Formula	Space group	System	Theory	Remark	Result
BN	F-43m	Be on B's site next to S on N's site, charge 0, atom: B with 3 N at 1.54 Å and 1 S at 1.77 Å, 1.8 Å from the defect	DFT-r2SCAN	-	QTAIM atomic charge of B in the ground state 2.12 e; Bader charge difference Δq of B (defective minus pristine crystal) -0.07 e
bare hexagonal La2O3(0001)	-	B atom (in B2H6; bonded to 3 H, and to O of the surface) of reacted B2H6 (rearranged), coverage 0.83 per nm²	r²SCAN on r²SCAN+rVV10 geometries	other products may be lower	atoms-in-molecules (AIM) charge on B in the ground state 1.96 e